First-principles data

DFT (r2SCAN) run on Nb2CoOsSn2 (I-42d) (remark: the magnetic order is undecided) finished: total magnetic moment per atom = 0.11 μB per atom